First-principles data

When a film, in (0001) orientation, of Te (≈14 Å thick, Te → Se substitution at the outermost Te sites) is calculated with DFT-PBEsol (remark: doubtful: this method may have relaxed the cell to another structure than the given one), the near-Fermi-level density of states (DOS, window half-width ≈ 0.2 eV) is 0.451 states/eV per atom.
We ran SCAN on rhombohedral Al3BiO6 (R3) and found that its cell volume per atom is 9.9 Å³/atom.
When alpha-NaCoO2(11-20) (film thickness 5.9 Å) is calculated with DFT-PBE (remark: doubtful: the gap is so narrow that the bands may be crossed or inverted), the computed Eg (direct) is 0.068 eV.
When a film, in (010) orientation, of Si2N2O (≈8 Å thick, N → P substitution at the outermost N sites) is calculated with PBE+D3, the computed E_gap is 1.43 eV.